AgPb2IrO6 in R3 by r²SCAN => mean Bader atomic volume of silver 17.5 Å³, mean Bader atomic volume of lead 18.6 Å³, mean Bader atomic volume of iridium 11.2 Å³, mean Bader atomic volume of oxygen 12.6 Å³
VMoTeSe3 in P3m1 by r²SCAN+rVV10 => atomic volume 21.8 Å³/atom
Ba2Hg in I4/mmm by r²SCAN+rVV10 => barium 5p occupation number per atom 6.0, occupied Ba 5p band center relative to the Fermi level -14.44 eV, mercury 5d occupation number per atom 10, occupied Hg 5d band center relative to the Fermi level -7.48 eV
Ba3PAt2 in C2/m by r²SCAN+rVV10 => ωp 2.42 eV, Fermi-surface rms average of vF 4.41 ×10⁵ m/s, interconnect figure of merit ρλ 38.7 ×10⁻¹⁶ Ω m², minimum plasma frequency 2.07 eV, maximum plasma energy ħω_p 2.58 eV, ρλ product along the best axis 34.0 ×10⁻¹⁶ Ω m²
Y5Ir4Pd in P4/mmm by r²SCAN => interband ε2 at 0.5 eV 86, interband ε2 at 0.75 eV 67, interband ε2 at 1 eV 43, interband ε2 at 1.25 eV 28, interband ε2 at 1.5 eV 19, interband ε2 at 2 eV 9.4
Cr5Te2Se6 in C2/m by r²SCAN => maximum ρλ over the transport axes 54.6 ×10⁻¹⁶ Ω m², charge-current spin polarization Pj 68 %
K2MnNb6Cl18 in R-3 by r²SCAN+U => shear modulus 17.5 GPa, Young's modulus (Y) 43.8 GPa, negative ratio of transverse to axial strain 0.25, calculated density 3.54 g cm⁻³, modulus of hydrostatic compression 28.8 GPa, universal anisotropy factor AU 0.21
Sr2Ni3AgAs4 in P-4m2 by r²SCAN => mean Bader effective charge QB of Sr 1.40 e, mean Bader effective charge QB of Ni -0.06 e, mean Bader effective charge QB of Ag -0.08 e, mean Bader effective charge QB of As -0.63 e
SrGa2Br6 in R3 by r²SCAN+rVV10 => mean Bader effective charge QB of Sr 1.61 e, mean Bader effective charge QB of Ga 0.96 e, mean Bader effective charge QB of Br -0.59 e
Fr2CaZn3F12 in R-3m by r²SCAN => DOS at the Fermi level 0.28 per eV per atom
Sr2YScSe4 in P2/m by r²SCAN+rVV10 => 44 component of the elastic stiffness tensor in Voigt notation 57.9 GPa, 55 component of the elastic stiffness tensor in Voigt notation 57.2 GPa, 66 component of the elastic stiffness tensor in Voigt notation 41.8 GPa, 15 component of the elastic stiffness tensor in Voigt notation -20.7 GPa, 25 component of the elastic stiffness tensor in Voigt notation 21.2 GPa, 35 component of the elastic stiffness tensor in Voigt notation 0.4 GPa
Ti4InSiN2 in P-6m2 by r²SCAN => maximum ρλ over the transport axes 23.8 ×10⁻¹⁶ Ω m²
SrHgTi2O6 in C2/c by r²SCAN => mercury 5d occupation number per atom 9.7, centroid of the occupied Hg 5d PDOS (E_VBM = 0) -5.05 eV, titanium 3d occupation number per atom 2.0, centroid of the occupied Ti 3d PDOS (E_VBM = 0) -2.48 eV, oxygen 2p occupation number per atom 5.0, centroid of the occupied O 2p PDOS (E_VBM = 0) -1.76 eV
C15H15N3S in P-1 by r²SCAN+rVV10 => sulfur 3p occupation number per atom 4.4, centroid of the occupied S 3p PDOS (E_VBM = 0) -1.30 eV
K3NiNp2O9 in P3m1 by r²SCAN+U => maximum spin moment within an atomic sphere 1.67 Bohr magnetons
Ti2VPt5 in Ibam by r²SCAN => magnetic moment 0.00 Bohr magnetons per atom
Li6TlIrO6 in R-3m by r²SCAN shifted to the HSE06 gap => static refractive index n(0) 2.45, ε_inf 5.98, n at 589 nm 2.44, birefringence Δn at long wavelengths 0.181, 589 nm birefringence 1.474, direct-transition absorption onset at α = 1 × 10⁴ cm⁻¹ 1.62 eV
Nb2PtSe4S2 in C2/m by r²SCAN+rVV10 => mean Bader atomic volume of platinum 20.4 Å³, mean Bader atomic volume of niobium 12.4 Å³, mean Bader atomic volume of selenium 25.0 Å³, mean Bader atomic volume of sulfur 24.0 Å³
CrSI in Pmmn by r²SCAN+rVV10 => nearest-neighbour Cr–S distance 2.40 Å, nearest-neighbour Cr–I distance 2.71 Å
Rh4PdAl5 in P4/mmm by r²SCAN => ωp 4.29 eV, Fermi-surface rms average of vF 6.19 ×10⁵ m/s, interconnect figure of merit ρλ 18.6 ×10⁻¹⁶ Ω m², minimum plasma frequency 4.09 eV, maximum plasma energy ħω_p 4.67 eV, ρλ product along the best axis 18.0 ×10⁻¹⁶ Ω m²
ZrNi6In in P4/mmm by r²SCAN => μ_Zr -0.03 Bohr magnetons
Ti2CoRhAs2 in Pm by r²SCAN => B0 172 GPa
MgPd2Ag in P4/mmm by r²SCAN => ωp 6.34 eV, Fermi-surface rms average of vF 9.96 ×10⁵ m/s, interconnect figure of merit ρλ 12.6 ×10⁻¹⁶ Ω m², minimum plasma frequency 6.04 eV, maximum plasma energy ħω_p 6.91 eV, ρλ product along the best axis 10.8 ×10⁻¹⁶ Ω m²
LiBeF3 in C2/c by r²SCAN => energy above the convex hull 0.0 meV atom⁻¹, cohesive energy 4.99 eV atom⁻¹, calculated density 2.67 g cm⁻³
Sr2Ag4Zn3Ga in P-4m2 by r²SCAN => magnitude of CQ(Ga) 7.87 MHz, highest Ga NQR frequency 3.93 MHz
Li3Y3TiS8 in R-3m by r²SCAN => mean Bader effective charge QB of Li 0.91 e, mean Bader effective charge QB of Y 2.02 e, mean Bader effective charge QB of Ti 1.93 e, mean Bader effective charge QB of S -1.34 e
BaSrBiO4 in I4mm by r²SCAN => L* (CIELAB colour) 36, CIELAB red-green coordinate a* -2, color parameter b* -15, CIE 1976 a,b chroma 15
K3MnSc2S6 in C2/m by r²SCAN => electron effective mass m* 29.00 m_0
SrIrAs in P213 by r²SCAN => N_4d(EF) of Sr in states/(eV·Sr atom) 0.14, N_5d(EF) of Ir in states/(eV·Ir atom) 0.25, N_4s(EF) of As in states/(eV·As atom) 0.010, N_4p(EF) of As in states/(eV·As atom) 0.17
MgZrPt2 in Fm-3m by r²SCAN => 11 component of the elastic stiffness tensor in Voigt notation 193 GPa, 12 component of the elastic stiffness tensor in Voigt notation 147 GPa, 44 component of the elastic stiffness tensor in Voigt notation 58.3 GPa
C9H8ClCoN3O3 in Cc by r²SCAN+rVV10 => B0 26 GPa
Zr4Sn2CN in P-3m1 by r²SCAN => B0 143 GPa